[DFT (PBEsol)] D022 tantalum trialuminide (I4/mmm, No. 139), D022 structure (remark: not checked against measurements): product ρλ of resistivity and mean free path (constant mean free path, along a) = 60.9 ×10⁻¹⁶ Ω m², product ρλ of resistivity and mean free path (constant mean free path, along c) = 43.5 ×10⁻¹⁶ Ω m², product ρλ of resistivity and mean free path (constant mean free path, averaged over directions) = 53.8 ×10⁻¹⁶ Ω m²
[DFT (PBEsol)] B1 scandium monoantimonide, r2SCAN structure (remark: without dispersion, so weakly bound layers or chains may lie too far apart): product ρλ of resistivity and mean free path (constant mean free path) = 39.8 ×10⁻¹⁶ Ω m²
[r2SCAN meta-GGA] CaNi2P2 (I4/mmm), r2SCAN structure: product ρλ of resistivity and mean free path (constant mean free path, along a) = 13.7 ×10⁻¹⁶ Ω m², product ρλ of resistivity and mean free path (constant mean free path, along c) = 10.1 ×10⁻¹⁶ Ω m², product ρλ of resistivity and mean free path (constant mean free path, from the conductivity's mean over directions) = 12.3 ×10⁻¹⁶ Ω m²
[r²SCAN with spin–orbit coupling] Ga3Re (P4_2/mnm, No. 136), r2SCAN structure: product ρλ of resistivity and mean free path (constant mean free path, along a) = 40.3 ×10⁻¹⁶ Ω m², product ρλ of resistivity and mean free path (constant mean free path, along c) = 40.6 ×10⁻¹⁶ Ω m², product ρλ of resistivity and mean free path (constant mean free path, from the conductivity's mean over directions) = 40.4 ×10⁻¹⁶ Ω m²
[TASK] tetragonal tungsten silicide (I4/mmm, No. 139) (remark: not checked against measurements): product ρλ of resistivity and mean free path (constant mean free path, along a) = 57.2 ×10⁻¹⁶ Ω m², product ρλ of resistivity and mean free path (constant mean free path, along c) = 49.4 ×10⁻¹⁶ Ω m², product ρλ of resistivity and mean free path (constant mean free path, averaged over directions) = 54.4 ×10⁻¹⁶ Ω m²
[DFT (PBEsol)] Zn3Ni2Ge (Fd-3m, No. 227), r2SCAN structure: product ρλ of resistivity and mean free path (constant mean free path) = 13.0 ×10⁻¹⁶ Ω m²
[DFT (PBEsol)] CdCaGe (P-62m, No. 189), r2SCAN structure: product ρλ of resistivity and mean free path (constant mean free path, along a) = 118 ×10⁻¹⁶ Ω m², product ρλ of resistivity and mean free path (constant mean free path, along c) = 88.5 ×10⁻¹⁶ Ω m², product ρλ of resistivity and mean free path (constant mean free path, from the conductivity's mean over directions) = 106 ×10⁻¹⁶ Ω m²
[LAK] ZrBeSi (P63/mmc), r2SCAN structure: product ρλ of resistivity and mean free path (constant mean free path, along a) = 43.7 ×10⁻¹⁶ Ω m², product ρλ of resistivity and mean free path (constant mean free path, along c) = 41.5 ×10⁻¹⁶ Ω m², product ρλ of resistivity and mean free path (constant mean free path, from the conductivity's mean over directions) = 43.0 ×10⁻¹⁶ Ω m²
[r²SCAN with spin–orbit coupling] gold (Fm-3m, No. 225) (remark: not checked against measurements): product ρλ of resistivity and mean free path (constant mean free path) = 8.55 ×10⁻¹⁶ Ω m²
[r2SCAN meta-GGA] rock salt titanium(III) nitride (remark: not checked against measurements): product ρλ of resistivity and mean free path (constant mean free path) = 6.01 ×10⁻¹⁶ Ω m²
[LAK] B19 CdAu, r2SCAN structure, axes b < a < c: product ρλ of resistivity and mean free path (constant mean free path, along a) = 8.87 ×10⁻¹⁶ Ω m², product ρλ of resistivity and mean free path (constant mean free path, along b) = 9.46 ×10⁻¹⁶ Ω m², product ρλ of resistivity and mean free path (constant mean free path, along c) = 9.58 ×10⁻¹⁶ Ω m², product ρλ of resistivity and mean free path (constant mean free path, from the conductivity's mean over directions) = 9.29 ×10⁻¹⁶ Ω m²
[r2SCAN meta-GGA] rutile NbO2 (P42/mnm), r2SCAN structure (remark: the lattice has imaginary phonons at 295 K in one or more functionals): product ρλ of resistivity and mean free path (constant mean free path, along a) = 19.6 ×10⁻¹⁶ Ω m², product ρλ of resistivity and mean free path (constant mean free path, along c) = 6.24 ×10⁻¹⁶ Ω m², product ρλ of resistivity and mean free path (constant mean free path, from the conductivity's mean over directions) = 11.4 ×10⁻¹⁶ Ω m²
[DFT (PBEsol)] W2As3 (C2/m, No. 12), r2SCAN structure, axes b < c < a: product ρλ of resistivity and mean free path (constant mean free path, from the conductivity's mean over directions) = 28.6 ×10⁻¹⁶ Ω m²
[r²SCAN with spin–orbit coupling] InPdLi2 (F-43m, No. 216), r2SCAN structure: product ρλ of resistivity and mean free path (constant mean free path) = 9.08 ×10⁻¹⁶ Ω m²
[r²SCAN with spin–orbit coupling] InPdCa (Pnma, No. 62), r2SCAN structure, axes b < a < c: product ρλ of resistivity and mean free path (constant mean free path, along a) = 19.7 ×10⁻¹⁶ Ω m², product ρλ of resistivity and mean free path (constant mean free path, along b) = 11.5 ×10⁻¹⁶ Ω m², product ρλ of resistivity and mean free path (constant mean free path, along c) = 25.0 ×10⁻¹⁶ Ω m², product ρλ of resistivity and mean free path (constant mean free path, from the conductivity's mean over directions) = 16.9 ×10⁻¹⁶ Ω m²
[r2SCAN meta-GGA] PbCdLi2 (F-43m, No. 216), r2SCAN structure (remark: the lattice has imaginary phonons at 295 K in one or more functionals): product ρλ of resistivity and mean free path (constant mean free path) = 51.9 ×10⁻¹⁶ Ω m²
[HSE06 hybrid DFT] PdMg3 (P6_3/mmc, No. 194), r2SCAN structure: product ρλ of resistivity and mean free path (constant mean free path, along a) = 9.93 ×10⁻¹⁶ Ω m², product ρλ of resistivity and mean free path (constant mean free path, along c) = 8.83 ×10⁻¹⁶ Ω m², product ρλ of resistivity and mean free path (constant mean free path, from the conductivity's mean over directions) = 9.53 ×10⁻¹⁶ Ω m²
[HSE06 hybrid DFT] Pt2Ca (P6_3/mmc, No. 194), r2SCAN structure: product ρλ of resistivity and mean free path (constant mean free path, along a) = 21.5 ×10⁻¹⁶ Ω m², product ρλ of resistivity and mean free path (constant mean free path, along c) = 30.9 ×10⁻¹⁶ Ω m², product ρλ of resistivity and mean free path (constant mean free path, from the conductivity's mean over directions) = 24.0 ×10⁻¹⁶ Ω m²
[HSE06 hybrid DFT] Ni12Li2P7 (P-6, No. 174), r2SCAN structure: product ρλ of resistivity and mean free path (constant mean free path, along a) = 28.7 ×10⁻¹⁶ Ω m², product ρλ of resistivity and mean free path (constant mean free path, along c) = 12.4 ×10⁻¹⁶ Ω m², product ρλ of resistivity and mean free path (constant mean free path, from the conductivity's mean over directions) = 19.9 ×10⁻¹⁶ Ω m²
[DFT (PBEsol)] Al3Y2Si2 (C2/m, No. 12), r2SCAN structure, axes b < c < a: product ρλ of resistivity and mean free path (constant mean free path, from the conductivity's mean over directions) = 19.6 ×10⁻¹⁶ Ω m²
[LAK] OsTiSi (Ima2, No. 46), r2SCAN structure, axes c < a < b: product ρλ of resistivity and mean free path (constant mean free path, along a) = 22.7 ×10⁻¹⁶ Ω m², product ρλ of resistivity and mean free path (constant mean free path, along b) = 62.3 ×10⁻¹⁶ Ω m², product ρλ of resistivity and mean free path (constant mean free path, along c) = 59.4 ×10⁻¹⁶ Ω m², product ρλ of resistivity and mean free path (constant mean free path, from the conductivity's mean over directions) = 39.0 ×10⁻¹⁶ Ω m²
[r²SCAN with spin–orbit coupling] IrNb (Pmma, No. 51) (remark: not checked against measurements; the phonons aren't converged; the lattice has imaginary phonons at 295 K in one or more functionals): product ρλ of resistivity and mean free path (constant mean free path, along a) = 12.2 ×10⁻¹⁶ Ω m², product ρλ of resistivity and mean free path (constant mean free path, along b) = 6.68 ×10⁻¹⁶ Ω m², product ρλ of resistivity and mean free path (constant mean free path, along c) = 8.87 ×10⁻¹⁶ Ω m², product ρλ of resistivity and mean free path (constant mean free path, averaged over directions) = 8.70 ×10⁻¹⁶ Ω m²
[LAK] CsCl-type PdSc, r2SCAN structure: product ρλ of resistivity and mean free path (constant mean free path) = 7.83 ×10⁻¹⁶ Ω m²
[r2SCAN meta-GGA] YPdSi (Pmmn), r2SCAN structure, axes a < c < b: product ρλ of resistivity and mean free path (constant mean free path, along a) = 17.4 ×10⁻¹⁶ Ω m², product ρλ of resistivity and mean free path (constant mean free path, along b) = 27.8 ×10⁻¹⁶ Ω m², product ρλ of resistivity and mean free path (constant mean free path, along c) = 42.9 ×10⁻¹⁶ Ω m², product ρλ of resistivity and mean free path (constant mean free path, from the conductivity's mean over directions) = 25.7 ×10⁻¹⁶ Ω m²